GGA-PBE gives V$_{\mathrm{Si}}^{0}$ (site 4 of 4) in ordered TiSi$_{0.625}$Ge$_{0.375}$ in P2/m (32-atom supercell, referenced to the pure elements) (remark: doubtful: it includes the strain energy of another functional's geometry) a formation enthalpy of 1.9 eV. rev-vdW-DF2 gives a neutral Mo-on-Zr antisite in ZrMoN2 in P-6m2 (36-atom cell, from the pure elements) (remark: doubtful: it includes the strain energy of another functional's geometry) a formation enthalpy of 1.9 eV. r2SCAN+rVV10 gives C$_{\mathrm{i}}^{0}$ in YLuB$_4$C$_4$ in P4/m (40-atom supercell, referenced to the pure elements) (remark: doubtful: it includes the strain energy of another functional's geometry) a formation enthalpy of 3.1 eV. r²SCAN predicts that V$_{\mathrm{Se}}^{0}$ (site 2 of 7) in ordered Hf$_{0.6}$Zr$_{0.4}$S$_{0.6}$Se$_{1.4}$ in P3m1 (45-atom supercell, referenced to the pure elements) (remark: doubtful: it includes the strain energy of another functional's geometry) has a formation enthalpy of 3.4 eV. rSCAN predicts that Ga$_{\mathrm{Al}}^{0}$ (site 5 of 5) in ordered Ga$_{0.375}$Al$_{0.625}$As in P3m1 (48-atom supercell, referenced to the pure elements) (remark: doubtful: it includes the strain energy of another functional's geometry) has a formation enthalpy of 0.4 eV. r²SCAN predicts that V$_{\mathrm{N}}^{0}$ in Ta$_2$CN in P3m1 (36-atom supercell, referenced to the pure elements) has a formation enthalpy of 1.9 eV. PET-OMAD-S (machine-learned potential) gives a neutral O vacancy (4-fold site) in HfO2 in Pca21 (24-atom cell, Hf-rich) a formation enthalpy of 1.4 eV. GGA-PBEsol gives a neutral Bi-on-Au antisite in Au2Bi in Fd-3m (24-atom cell, Bi-rich) (remark: doubtful) a formation enthalpy of 1.3 eV. r²SCAN predicts that O$_{\mathrm{i}}^{0}$ in galena (lead(II) sulfide) (sulfur-rich, 32 atoms/cell) (remark: doubtful: it includes the strain energy of another functional's geometry) has a formation enthalpy of -0.2 eV. vdW-DF-cx gives a neutral Li interstitial in PbSnSe2 in R-3m (28-atom cell, from the pure elements) (remark: doubtful: it includes the strain energy of another functional's geometry) a formation enthalpy of -0.1 eV. PET-OMat-S (machine-learned potential) predicts that V$_{\mathrm{Se}}^{0}$ in TiSeS in P$\bar{3}$m1 (24-atom supercell, referenced to the pure elements) (remark: doubtful: it includes the strain energy of another functional's geometry) has a formation enthalpy of 2.1 eV. GGA-PBE predicts that V$_{\mathrm{Be}}^{0}$ in BeTiB in P$\bar{6}$m2 (24-atom supercell, referenced to the pure elements) has a formation enthalpy of 2.5 eV. PET-OMat-S (machine-learned potential) predicts that a neutral Bi-on-Te antisite (next to 3 Bi) in a sheet of GeBiSbTe4 (28-atom cell, from the pure elements) has a formation enthalpy of 0.6 eV. PET-OMat-S (machine-learned potential) gives a neutral C vacancy (site 1 of 6) in SnSiC2 in P3m1 (36-atom cell, from the pure elements) a formation enthalpy of 2.5 eV. PET-MAD-S 1.6 (machine-learned potential) gives Si$_{\mathrm{Pt}}^{0}$ in HfPtSi in Pnma (24-atom supercell, referenced to the pure elements) a formation enthalpy of 2.2 eV. GGA-PBE gives O$_{\mathrm{i}}^{0}$ in dihafnium sulfide in P6$_3$/mmc (hafnium-rich, 24 atoms/cell) a formation enthalpy of -4.9 eV. GGA-PBEsol gives Vac$_{\mathrm{V}}^{0}$ in MoPt2-type VNi$_2$ (nickel-rich, 27 atoms/cell) a formation enthalpy of 2.1 eV. GGA-PBEsol predicts that V$_{\mathrm{Si}}^{0}$ (site 2 of 4) in Pt$_3$PdSi$_4$ in Pm (32-atom supercell, referenced to the pure elements) has a formation enthalpy of 1.0 eV. rev-vdW-DF2 gives a neutral H interstitial in Sb4SeTe5 in P-1 (30-atom cell, from the pure elements) a formation enthalpy of 1.2 eV. r²SCAN gives V$_{\mathrm{Sn}}^{0}$ (site 2 of 2) in EuSn$_3$ in P4/mmm (europium-rich, 32 atoms/cell) (remark: doubtful: it includes the strain energy of another functional's geometry) a formation enthalpy of 0.0 eV. GGA-PBEsol gives a neutral O vacancy (site 2 of 2) in anhydrite (CaSO4) in Cmcm (36-atom cell, from the pure elements) a formation enthalpy of 3.1 eV. PBE+D3(BJ) predicts that V$_{\mathrm{Ba}}^{0}$ in Ba$_2$CuO$_2$Te in P4/mmm (24-atom supercell, referenced to the pure elements) (remark: doubtful: it includes the strain energy of another functional's geometry) has a formation enthalpy of 5.8 eV. PET-MAD-S 1.6 (machine-learned potential) gives Si$_{\mathrm{C}}^{0}$ (site 1 of 3) in Si$_5$C$_3$Ge$_2$ in P3m1 (30-atom supercell, referenced to the pure elements) a formation enthalpy of 0.5 eV. r²SCAN gives V$_{\mathrm{N}}^{0}$ (site 2 of 2) in molybdenum mononitride in P31c (nitrogen-rich, 48 atoms/cell) a formation enthalpy of 2.3 eV. MACE-MPA-0 (machine-learned potential) predicts that V$_{\mathrm{As}}^{0}$ in In$_3$P$_2$As in P3m1 (24-atom supercell, referenced to the pure elements) has a formation enthalpy of 1.9 eV. GGA-PBEsol gives O$_{\mathrm{i}}^{0}$ in tantalum disilicide in P3$_2$12 (tantalum-rich, 27 atoms/cell) a formation enthalpy of 0.0 eV. r2SCAN+rVV10 predicts that a neutral Au-on-In antisite in AuInO2 in R-3m (28-atom cell, from the pure elements) (remark: doubtful: it includes the strain energy of another functional's geometry) has a formation enthalpy of 5.7 eV. LDA gives N$_{\mathrm{i}}^{0}$ in ordered Ga$_{0.5}$In$_{0.5}$N in P3m1 (36-atom supercell, referenced to the pure elements) (remark: doubtful: it includes the strain energy of another functional's geometry) a formation enthalpy of 2.4 eV. GGA-PBEsol predicts that a neutral Bi vacancy in rhombohedral BiAlO3 in R3c (40-atom cell, from the pure elements) has a formation enthalpy of 5.9 eV. GGA-PBE gives V$_{\mathrm{N}}^{0}$ in Ga$_4$P$_3$N in P$\bar{4}$3m (32-atom supercell, referenced to the pure elements) a formation enthalpy of 2.0 eV. GGA-PBEsol gives Sn$_{\mathrm{Te}}^{0}$ in PbSnTe$_2$ in R$\bar{3}$m (28-atom supercell, referenced to the pure elements) (remark: doubtful) a formation enthalpy of 1.2 eV. GGA-PBE predicts that a neutral O vacancy (site 2 of 3) in BaSrNb2O6 in P4/mmm (30-atom cell, from the pure elements) has a formation enthalpy of 6.0 eV.